Calculated properties

1. Li₂TaNbO₆ (space group Cm): DFT-PBE computed energy band gap 2.87 eV
2. HfSnO₄ (space group R3̄m): HSE06@PBE computed energy band gap 3.80 eV
3. GaAl2P2As (space group P3m1): GW (G0W0@PBE) computed energy band gap 1.81 eV
4. SbBN₂ (space group C2/m): GLLB-SC computed energy band gap 0.48 eV